| formula | symmetry | system | functional | remark | result |
|---|---|---|---|---|---|
| the aqueous oxidation of the Si-Ge bond of Si(GeH3)(OH)2-GeH3 (a cluster model of SiGe) by H2O2 | - | no further explicit waters, etchant at 1 mol/L, one-step oxidation | ωB97M-V/SMD//B3LYP-D4 | this method missed its lab check | reactant-complex free energy at 25 °C, referenced to the free reactants 25.2 kJ/mol; Gibbs free energy of activation from the separated reactants, Si–O and Ge–O forming, Si–Ge and O–O breaking, H transferred, T = 25 °C 132.9 kJ/mol; G_rel of the product complex (25 °C, reference: infinitely separated reactants) -460.8 kJ/mol |
| am-SiO2 with 4.1 F per nm² of surface | - | etch step (*O)SiF3 + Cl2(g) → *OCl + SiClF3(g) (Cl2 breaking the last Si-O back bond; once the site has reacted with 1 HF), Si site with initial d(Si–F) = 1.56, 1.56, 1.57 Å and d(Si–O) = 1.60 Å, 1.45 nm² supercell | RPBE//r2SCAN+rVV10 | r2SCAN+rVV10 missed its lab check on barriers; a lower path may exist; one patch of a glass that a learned potential made; one site of one small amorphous model; the surface is metastable, as it has a lower form | activation energy from the adsorbed state 3.46 eV; transition-state energy relative to the separated reactants 3.58 eV; backward barrier from the adsorbed product state 2.30 eV; overall energy barrier, desorption included (largest energy rise from any state to any later state) 3.58 eV |
| Ga3AlP4 | P-43m | point defect Er_Ga, ordered alloy | DD-RSH-CAM | - | Er–P nearest-neighbour bond length for charge 0 2.63 angstrom; Er dopant offset from the lattice site at q = 0 0.04 angstrom |
| SiMe3Cl adsorbed on GaAs(100)-(2×2), ending in As-S pairs | - | adsorbed as the whole molecule, 0.78 per square nanometre | r2SCAN+rVV10 | - | smallest interatomic distance between non-bonded adsorbate Cl and surface Ga atoms 3.45 angstrom; largest Si-Cl bond length change, adsorbed minus free molecule 0.029 angstrom |
| ZnInGaO4 (IGZO) | R3m | point defect Ir_In, modeled as ordered, uncharged defects at 1E20/cm³ | PBEsol (partly with r2SCAN force constants) + T-matrix and Boltzmann transport | the same calculation in r2SCAN missed its lab check; the real, disordered material conducts heat much less well | average phonon-defect scattering rate at 0.5 THz 0.014 ns⁻¹; average phonon-defect scattering rate at 1 THz 0.19 ns⁻¹; average phonon-defect scattering rate at 1.5 THz 0.75 ns⁻¹; average phonon-defect scattering rate at 2 THz 1.9 ns⁻¹; average phonon-defect scattering rate at 3 THz 19 ns⁻¹; average phonon-defect scattering rate at 4 THz 25 ns⁻¹ |
| cyclo[CH(SiCl)CHCHCHCH]* → Cp(ads) + SiCl* on the Si-terminated (110) surface of Mo5Si3 | - | - | harmonic transition-state theory on optB88-vdW//rev-vdW-DF2 | the same calculation in rev-vdW-DF2 missed its lab check on barriers | 200 °C forward rate constant, log10(k/s⁻¹) 5.4; 300 °C forward rate constant, log10(k/s⁻¹) 6.8; 400 °C forward rate constant, log10(k/s⁻¹) 7.8; log10(k_rev/s⁻¹) at 300 °C, per site at unit coverages 9.4 |
| otherwise bare InSb(110) | - | reaction C2H5* → H* + C2H4(g) (β-hydride elimination; the group's β H atom goes to a surface Sb atom that is three or more bonds from its site) at two bonded surface atoms (In-C2H5 and bare Sb), lateral cell area of 1.80 nm² | RPBE//r2SCAN+rVV10 | not checked against measurements; the initial surface has a lower form | energy change of reaction, final state = separated products 1.15 eV; reaction energy including product desorption, at the best site found 0.87 eV; ΔEr to the adsorbed product state, prior to desorption 1.51 eV |
| HfZrO4 (hafnium zirconate) | Pc | H_i–W_Hf center, polar orthorhombic phase, Hf and Zr in alternate (001) planes, charge 0, spin 1/2, about C1 symmetry, nucleus: O with 1 W at 2.12 Å, 2 Zr at 2.16 to 2.30 Å and 1 Hf at 2.26 Å, 2.12 Å from the atom with the most spin | r2SCAN on HSE06 geometries | - | integrated spin magnetization in the atom's Voronoi volume 0.036 electrons |
| wurtzite AlN | P63mc | Si on Al's site next to Ti on Al's site, charge -1, spin 3/2, about C1 symmetry, nucleus: Al with 4 N at 1.80 to 1.90 Å, 3.19 Å from the atom with the most spin | DD-PBE0 on HSE06 geometries | - | ²⁷Al nuclear quadrupole coupling constant (NQCC) -5.82 MHz; integrated spin magnetization in the atom's Voronoi volume 0.017 electrons |
| MgZn7Se8 | F-43m | point defect Sb_Se, ordered alloy, 16e site, CN = 4 (Zn), mean bond 2.47 Å | DD-RSH-CAM | this method missed its lab check | highest thermodynamically stable charge state 3 e; q_min (lowest stable charge state) -1 e |
| a-GaZnO (Ga:Zn = 5:1) | - | O atom (neighbours Ga at 1.82 Å (which has 4 O), Ga at 1.83 Å (4 O), Zn at 2.02 Å (5 O)), defect-free, melt-quenched sample 3 | r2SCAN ΔSCF | not checked against measurements; a learned potential made the glass | oxygen 1s core-level binding energy minus its mean value in the film without defects 0.36 eV |
| dissociation of Al(N(CH3)2)2(Cp)* into Al(N(CH3)2)(Cp)* and N(CH3)2* on Al/Ru-terminated RuAl(110) | - | - | rev-vdW-DF2 | this method puts whole depositions too far uphill; an adsorbate's ring lies on the surface, and has nearly left its metal | ΔE_rxn (species adsorbed separately) 0.55 eV |
| orthorhombic (Pca2_1) Hf0.5Zr0.5O2(001) ferroelectric capacitor with Mo(110) electrodes at zero bias | - | 8 cation planes thick, ordered alloy, bcc Mo strained to fit the film, abrupt single-domain model, polarization counted from cubic fluorite, with Zn in place of all the outermost cations and 1 O removed for each outermost cation at its top interface, polarized away from the top interface | r2SCAN+rVV10 | not checked against measurements | out-of-plane polarisation at the film centre normalised to the bulk value 86 % |
| hexagonal AlN (P63mc) with Bi substituting for 2.78% of the N atoms (1.3×10²¹ cm⁻³) | - | neutral dopants in a periodic supercell, undoped r2SCAN lattice parameters, without SOC | HSE06 on r2SCAN geometries | not checked against measurements | calculated mean position of the lowest impurity band within the gap above E_VBM 1.97 eV; calculated onset of the lowest impurity band in the gap relative to E_VBM 1.83 eV; calculated top of the lowest impurity band in the gap above the valence band edge 2.50 eV; filling of the lowest impurity band in the gap 100 %; localization on Bi of the lowest impurity band in the gap 46 %; projection onto Bi's neighbours of the lowest-lying in-gap impurity band 14 % |
| cubic Y2O3 | Ia-3 | Ca on Y's site next to Si on Y's site, charge 0, on the Y site with 6 O at 2.25 to 2.33 Å, atom: Si with 4 O at 1.67 to 1.69 Å, part of the defect | r2SCAN ΔSCF | such values missed their lab check; the frozen core may make Si's shifts 10 to 20% too large | Si 2p core-level binding energy shift relative to substitutional Si on the Y site in charge state +1 -0.29 eV; initial-state component of the Si 2p XPS chemical shift, referenced to silicon substituting for yttrium in the +1 charge state -0.30 eV; core-hole screening contribution to the Si 2p binding-energy shift with respect to substitutional Si_Y with charge +1 0.01 eV |
| adsorbed acetylacetonato complex IrO(acac) on Ir(100) | - | acac: acetylacetonate | RPBE//rev-vdW-DF2 | the same calculation in rev-vdW-DF2 missed its lab check | E_form using solid Ir and CH4, H2O and H2 gases as references 7.71 eV |
| wurtzite gallium(III) nitride | P63mc | Fe_Ga–Al_Ga center, charge 0, spin 5/2, about C1 symmetry, nucleus: Ga with 4 N at 1.94 to 1.96 Å, 3.17 Å from the atom with the most spin | PBEsol on HSE06 geometries | the isotropic part lacks core polarization | A_iso(⁶⁹Ga) 9.89 MHz; ⁶⁹Ga anisotropic hyperfine parameter b (A∥ = a + 2b) 1.18 MHz |
| (Ba, Hf) co-substituted perovskite SrTiO3 (1 Ba on Sr sites and 1 Hf on Ti sites per 8 formula units) | - | one quasi-random cell, stress-free, space group R3, pseudocubic axes a ≤ b ≤ c, single domain at 0 K and fixed strain | DFT-PBEsol | the same calculation in r2SCAN+rVV10 missed its lab check; the cell is polar, so this may be a frozen ferroelectric's response; omits the quantum motion that keeps real SrTiO3 non-polar | average static dielectric constant 88.3; static k-value in the a direction 88.3; static κ along the b axis 88.3; static relative permittivity along the c axis 88.3 |
| amorphous In-Ga-Zn oxide (In:Ga:Zn = 2:1:3) | - | Zn atom (neighbours O at 1.88, 1.89 and 1.91 Å; nearest metal Ga at 3.20 Å; 2.55 Å from the defect) at an O vacancy (charge +2; the missing O was bonded to 1 Ga and 3 Zn; nearest metals Zn at 2.3 Å, Zn at 2.4 Å, Zn at 2.6 Å, Ga at 3.0 Å and Zn at 3.4 Å) | LAK on r2SCAN geometries | such values missed their lab check; a learned potential made the glass | QCC C_Q for Zn-67 51.4 MHz; EFG asymmetry parameter η 0.28 |
| gaseous SiCl(OH)3 | - | name: chlorotrihydroxysilane | G0W0@ωB97X-D3(BJ)//ωB97X-D3(BJ) | not checked against measurements | IE of occupied level 7, numbered from the top with degenerate levels merged 20.3 eV; IE of occupied level 8, numbered from the top with degenerate levels merged 25.5 eV; IE of occupied level 9, numbered from the top with degenerate levels merged 31.9 eV; IE of occupied level 10, numbered from the top with degenerate levels merged 32.7 eV |
| gaseous PH2(NiPr2) | - | name: (diisopropylamino)phosphine | PBE0-D3(BJ)//ωB97X-D3(BJ) | not checked against measurements; the ion is at best metastable | AIE 7.28 eV |
| a-Al2O3/a-In3GaZn2O8 stack | - | Ga atom (bonded to 3 O at 1.89 to 1.92 Å and 1 In at 2.71 Å; 1.8 Å from the defect's centre; 1.2 Å into the amorphous In3GaZn2O8 from the interface) at an O vacancy (charge 0; 1.1 Å into the amorphous In3GaZn2O8 from the interface) in a stack | HSE06 ΔSCF | atoms' shifts narrowly missed their lab check; one small model of the interface; includes a wider rearrangement of the stack; atoms move off their sites | XPS binding-energy shift of Ga 2p from the same atom's defect-free value -0.64 eV |
| the reaction SiH2I* → SiH2* + I* on Sc/Si-terminated ScSi(010) (axes c < a < b) | - | - | r2SCAN+rVV10//rev-vdW-DF2 | not checked against measurements; a bond is so stretched that an adsorbate may be little more than its pieces | ΔE_rxn (species adsorbed separately) -0.85 eV |
| N_O near the a-HfO2/a-In3GaZn2O8 interface | - | 2.6 Å from interface 1 in a-In3GaZn2O8, coordinated by 3 In and 1 Zn | HISS | one site in one model; a metastable level in HSE06; the glass itself may hold the carrier; includes a wider rearrangement of the stack; not converged with the cell's size; its depth differs with its charge; the same calculation in HSE06 missed its lab check | E(+4/+3) − EV, with EV of amorphous In3GaZn2O8 2.65 eV; E(+3/+2) − EV, with EV of amorphous In3GaZn2O8 2.64 eV |